compound	space group	case	theory	remark	result
LaAg$_3$In$_2$	#194	-	PBEsol	-	ΔE$_f$ -0.27 eV atom⁻¹
InGa$_2$Al$_5$P$_8$	#6	neutral P vacancy (VP) (site 6 of 8), 32-site supercell, all Δμ = 0 relative to the elemental phases	PBEsol	-	E$_{form}$ 4.09 eV
La$_2$Rh$_3$Al	#166	-	r2SCAN+SOC	-	electronic density of states near the Fermi level (within about 0.4 eV) 0.411 states/eV per atom
Mo$_3$Ru$_5$	#187	(11$\bar{2}$0) surface, t$_{film}$ = 4.1 Å	r2SCAN	-	γ$_{surf}$ 2.86 J m⁻²
Ca$_2$RhPt$_3$	#166	neutral H interstitial defect (H$_{i}$), 24-site supercell, all Δμ = 0 relative to the elemental phases	r2SCAN+SOC	doubtful: it includes the strain energy of another functional's geometry	E$_{form}$ 0.29 eV
YScAl2O6	Pmn21	-	rMS-RPBEl	-	directionally averaged hole effective mass (harmonic mean) 1.081 m_0
MgAu$_2$Bi	#123	(110) surface, t$_{film}$ = 9.7 Å	PBEsol	-	electronic density of states near the Fermi level (within about 0.2 eV) 0.335 states/eV per atom
V$_4$Fe$_5$Al	#123	(101) surface, t$_{film}$ = 11.1 Å	r2SCAN+rVV10	doubtful: it includes the strain energy of another functional's geometry	γ$_{surf}$ 3.19 J m⁻²
BaNiSn$_2$	#166	-	PBEsol	-	compression modulus 57 GPa
MnGaGe	#129	Ge-site Sb (SbGe), sublattice concentration 1/8	PBEsol	-	ΔE$_{sub}$ 0.72 eV
Ga$_2$GeSe	#122	(110) surface, t$_{film}$ = 10.1 Å	PET-OMAD-S (machine-learned potential)	-	γ$_{surf}$ 0.58 J m⁻²
WCr3	-	(110) film, about 8 Å thick, with Mo for the outermost Cr	LDA	-	electronic density of states near the Fermi level (within about 0.2 eV) 0.996 states/eV per atom
SnSi5C6	R3	N substituting for C (site 2 of 4), 1 in 24	PET-MAD-S 1.6 (machine-learned potential)	-	ΔE$_{sub}$ -0.96 eV
GaB$_4$P$_4$Sb	#82	-	r2SCAN	-	calculated maximum gap around the Fermi energy 1.219 eV; calculated energy separation between the highest filled and lowest empty states 1.219 eV
Y$_3$NiIn$_5$	#157	neutral In vacancy (VIn) (12-fold site), 27-site supercell, all Δμ = 0 relative to the elemental phases	LDA	doubtful: it includes the strain energy of another functional's geometry	E$_{form}$ 2.16 eV
Ba$_2$SrZn$_2$Ga$_2$	#166	neutral Ba vacancy (VBa), simulation box of 28 atoms	PBEsol	-	electronic density of states near the Fermi level (within about 0.4 eV) 0.835 states/eV per atom